DD-r²SCAN gives the point defect Re(Al) in wurtzite AlN (P63mc) (total magnetization (μB): 1 for q = -1, 0 for q = -2, metastable minimum for q = -1) (remark: a lower electronic state was found; such values missed their lab check) a photon energy of vertical emission on electron capture at charge -1, if radiative of 0.41 eV, a vertical optical transition energy for electron ionization at q = -2 of 2.39 eV, a classical (Franck-Condon) emission energy for radiative hole capture at charge -2 of 4.26 eV and a vertical optical ionization energy, hole to the valence band, initial charge state -1 of 6.23 eV.
r2SCAN gives a Ca(Ga)-V(O) pair in monoclinic Ga2O3 (Ga site with 6 O neighbours at a mean 2.00 Å and O site with 3 Ga neighbours at a mean 1.87 Å, magnetic moment 1 μ_B at q = 0 and 0 μ_B at q = -1, metastable configuration at q = 0) (remark: one charge is never the lowest (negative U); the host also self-traps holes; such energies were too low in their lab check) a classical (Franck-Condon) emission energy for radiative hole capture at charge -1 of 0.26 eV and a vertical optical ionization energy, hole to the valence band, initial charge state 0 of 2.74 eV.
DD-r²SCAN gives the point defect Mg(Hf) in HfO2 (Pca21) (spin magnetic moments of 0 and 1 μB in charge states 0 and -1, respectively) (remark: one charge is never the lowest (negative U); such values missed their lab check) a photon energy of vertical emission on electron capture at charge 0, if radiative of 0.50 eV and a vertical optical ionization energy, hole to the valence band, initial charge state 0 of 6.37 eV.
HSE06 gives the point defect Bi(B) in c-BAs (spin magnetic moments of 1 and 0 μB in charge states +1 and 0, respectively) (remark: such energies were too low in their lab check) a photon energy of vertical emission on electron capture at charge +1, if radiative of 0.65 eV, a vertical optical transition energy for electron ionization at q = 0 of 0.99 eV, a classical (Franck-Condon) emission energy for radiative hole capture at charge 0 of 0.83 eV and a vertical optical ionization energy, hole to the valence band, initial charge state +1 of 1.18 eV.
HSE06 predicts that Ge on Si's site next to interstitial N in diamond cubic Si (Fd-3m) (net spin 0 μB at charge +1 and 1 μB at charge 0) (remark: such energies were too low in their lab check) has a photon energy of vertical emission on electron capture at charge +1, if radiative of 0.52 eV, a vertical optical transition energy for electron ionization at q = 0 of 0.82 eV, a classical (Franck-Condon) emission energy for radiative hole capture at charge 0 of 0.33 eV and a vertical optical ionization energy, hole to the valence band, initial charge state +1 of 0.62 eV.
HSE06 gives S on O's site next to Zr on Si's site in α-quartz SiO2 (P3221) (net spin 1 μB at charge +3 and 0 μB at charge +2, in a metastable form at charge +3) (remark: it has rearranged away from the named sites; an unsure charge correction; such energies were too low in their lab check) a photon energy of vertical emission on electron capture at charge +3, if radiative of 6.31 eV and a vertical optical ionization energy, hole to the valence band, initial charge state +3 of 1.51 eV.
DD-r²SCAN predicts that a Fe(Ga)-V(N) pair in wurtzite GaN (total magnetization (μB): 5 for q = +3, 4 for q = +2, metastable minimum for q = +3) (remark: such values missed their lab check) has a photon energy of vertical emission on electron capture at charge +3, if radiative of 3.12 eV and a vertical optical ionization energy, hole to the valence band, initial charge state +3 of 0.57 eV.
DD-r²SCAN predicts that Al on Ti's site in rutile TiO2 (P42/mnm) (net spin 1 μB at charge 0 and 0 μB at charge -1) (remark: depends on the cell's size; such values missed their lab check) has a photon energy of vertical emission on electron capture at charge 0, if radiative of 1.62 eV.
r2SCAN gives the point defect Ti(Zn) in zinc-blende ZnS (spin magnetic moments of 0 and 1 μB in charge states +2 and +1, respectively) (remark: such energies were too low in their lab check) a photon energy of vertical emission on electron capture at charge +2, if radiative of 1.77 eV, a vertical optical transition energy for electron ionization at q = +1 of 2.56 eV, a classical (Franck-Condon) emission energy for radiative hole capture at charge +1 of 0.15 eV and a vertical optical ionization energy, hole to the valence band, initial charge state +2 of 0.94 eV.
r2SCAN gives an O(As)-V(Ga) pair in zinc-blende GaAs (F-43m) (spin magnetic moments of 2 and 1 μB in charge states 0 and -1, respectively) (remark: such energies were too low in their lab check) a photon energy of vertical emission on electron capture at charge 0, if radiative of 0.81 eV and a vertical optical ionization energy, hole to the valence band, initial charge state 0 of 0.14 eV.
DD-r²SCAN gives Ti on La's site in hexagonal La2O3 (P-3m1) (net spin 1 μB at charge 0 and 0 μB at charge -1, in a metastable form at charge -1) (remark: a lower electronic state was found; the host also self-traps holes; such values missed their lab check) a classical (Franck-Condon) emission energy for radiative hole capture at charge -1 of 4.39 eV.
DD-r²SCAN gives Sc on Si's site in Si2N2O (Cmc21) (net spin 2 μB at charge +1 and 1 μB at charge 0) (remark: such values missed their lab check) a photon energy of vertical emission on electron capture at charge +1, if radiative of 6.01 eV and a vertical optical ionization energy, hole to the valence band, initial charge state +1 of 2.04 eV.